orthorhombic Al8Cu6IrRu [Cmmm]
functional: PBE
distance from copper to the furthest atom in its first coordination sphere: 3.111 Å

orthorhombic NbTa2Si6 [C222]
functional: rSCAN
near-Fermi-level density of states (DOS, window half-width ≈ 0.2 eV): 0.346 states/eV per atom

TiNbC2 [P4/mmm]
functional: r2SCAN+rVV10
lowest zone-centre optic mode frequency (negative when imaginary): 264.7 cm-1

trigonal FeCuSe2 [P3m1]
functional: PBE
near-Fermi-level density of states (DOS, window half-width ≈ 0.2 eV): 1.049 states/eV per atom
Fermi velocity averaged over the Fermi surface: 1.932 10⁵ m/s
spin polarization P close to the Fermi level: -36.16 %
largest atomic spin magnetic moment: 3.169 Bohr magnetons